Crystal; Symmetry; System; Theory; Remark; Result
(11-20) Zn2BeSe2Te surface; P3m1, no. 156; 8.0 Å thick; r2SCAN+D3(BJ); -; E_surf 0.56 J/m^2
ZnSn3O4; Amm2, no. 38; isolated sheet, layer count 3; HISS; doubtful; EA 2.30 eV
NbNiGe; Pnma; -; r²SCAN; -; "cell length a 6.297 Å; length of lattice vector b 3.755 Å; c-axis lattice parameter 7.173 Å; ρ 8.782 g/cc; average nearest-neighbour interatomic distance 2.448 Å; shortest interatomic distance d_min 2.332 Å"
Pt3Co2; Fmmm, no. 69; -; GGA-PBEsol; doubtful: it relaxed to a cell whose proportions differ from the given one's by over 8%; "speed of sound (shear waves, polycrystal) 2.617 km s⁻¹; θD from the mean sound velocity 366.5 K"
SrTeF6; C2/m, no. 12; -; SevenNet-0 (machine-learned potential); -; volume per atom 21.3 Å3/atom
GaZn3Pt4Sr2; C222, no. 21; point defect Cu_Pt (site 1 of 3), substituted fraction x = 1/12; r²SCAN; -; substitution energy E_sub 1.43 eV
AlIn2PSb2; Cm, no. 8; -; DD-RSH-CAM; -; "calculated width of the largest electronic gap close to EF 0.678 eV; calculated highest occupied to lowest unoccupied eigenvalue gap 0.678 eV"
Zr5Te6; P-3m1, no. 164; point defect Hf_Zr (site 4 of 4), substituted fraction x = 1/15; r²SCAN; -; substitution energy E_sub 0.51 eV
La4CoCl5; C2/m; neutral Cl vacancy (site 1 of 3), 30-atom cell, from the pure elements; r2SCAN+SOC; doubtful: it includes the strain energy of another functional's geometry; energy of formation 4.56 eV
Al2Mg2S3Te2; P-3m1, no. 164; isolated sheet, layer count 2; sX-LDA; -; calculated band gap 2.67 eV
(10-10) CuAg3 surface; R-3m, no. 166; 8.1 Å thick; vdW-DF3-opt2; -; workfunction 4.68 eV
L12 TiAl3; Pm-3m; W substituting for Ti, 25% W; r²SCAN; -; "cell length a 3.941 Å; doped-site bond distance d_avg, averaged over the 12 nearest neighbours 2.795 Å; volume change per atom -1.116 %"